Computed values

- CoNbRu$_5$Ta$_3$ [Cm]: GAM (remark: doubtful: it includes the strain energy of another functional's geometry) energy of mixing from Nb4Ru5Co and Ta4Ru5Co in the C2/m structure 3.802 meV/atom